| formula | symmetry | system | theory | remark | result |
|---|---|---|---|---|---|
| Cu$_{3}$YCa$_{2}$ | P4/mmm | with the lattice vectors of Ca$_{2}$YZn$_{3}$ | revTPSS | - | density of states within about 0.2 eV of the Fermi energy 0.765 states/eV per atom |
| Zn2HfSiO6 | R3 | - | DFT-PBEsol | without LO-TO splitting | top zone-centre optical mode 789 cm⁻¹ |
| Al$_{2}$PdNi$_{3}$Mg$_{2}$ | I4mm | - | DFT-HSE06 | - | heat of formation -0.6 eV/atom |
| VMg$_{3}$O$_{4}$ | P2/c | (100) in-plane biaxial strain of -3.6% | DFT-HSE06 | - | minimum optical phonon frequency ω$_{min}$ at the Γ point (imaginary modes negative) 226.1 cm⁻¹ |
| Ga$_{2}$Li$_{2}$SeS$_{3}$ | C2 | - | rev-vdW-DF2 | - | heat of formation -1.1 eV/atom |
| W$_{2}$V | I4/mmm | - | optB88-vdW | - | atomic volume 15 Å³ per atom |
| Ti$_{3}$VC$_{2}$Sn$_{2}$ | P3m1 | - | r2SCAN+D3(BJ)+SOC | - | density of states within about 0.2 eV of the Fermi energy 0.541 states/eV per atom |
| Ga$_{5}$In$_{3}$N$_{8}$ | P3m1 | - | PET-OMat-S (machine-learned potential) | without LO-TO splitting | top zone-centre optical mode 668 cm⁻¹ |
| HfZrB4 | P6/mmm | - | DFT-r2SCAN | - | heat of formation -1.1 eV/atom |
| AlZn$_{3}$Pd$_{4}$ | I4/mmm | - | r2SCAN+SOC | - | density of states within about 0.2 eV of the Fermi energy 0.348 states/eV per atom |
| Al$_{4}$NiCo$_{5}$Mo$_{2}$ | I4/mmm | - | DFT (LDA) | - | density of states within about 0.4 eV of the Fermi energy 0.660 states/eV per atom |
| NbCd$_{2}$YO$_{6}$ | R3 | - | DFT-r2SCAN | - | atomic volume 13 Å³ per atom |